First-principles data

With r2SCAN, we obtain for tetragonal gallium niobium oxide GaNbO$_4$ (No. 109) a harmonic average of the effective mass of holes over crystal directions of 1.877 m₀.